PBEsol on HSE06 geometries run on beta-Si3N4 (P63/m), N vacancy (V_N), charge -2, spin 1/2, on the N site with 3 Si at a mean 1.74 Å, about Cs symmetry, nucleus: N with 3 Si at 1.73 to 1.74 Å, 3.4 Å from the atom with the most spin, mean of 2 alike finished: isotropic ¹⁴N hyperfine coupling a = 2.78 MHz, axial ¹⁴N hyperfine coupling b (A∥ = a + 2b) = 0.63 MHz, quadrupole coupling eQVzz/h of ¹⁴N = -2.16 MHz, net spin on the atom (in its Voronoi cell) = 0.019 electrons
r2SCAN on HSE06 geometries run on wurtzite AlN, N vacancy (V_N), charge 0, spin 1/2, about Cs symmetry, nucleus: N with 4 Al at 1.88 to 1.89 Å, 3.74 Å from the atom with the most spin, mean of 2 alike (remark: in a test radical the isotropic part was over 25% off the all-electron value) finished: isotropic ¹⁴N hyperfine coupling a = 14.3 MHz, axial ¹⁴N hyperfine coupling b (A∥ = a + 2b) = 1.60 MHz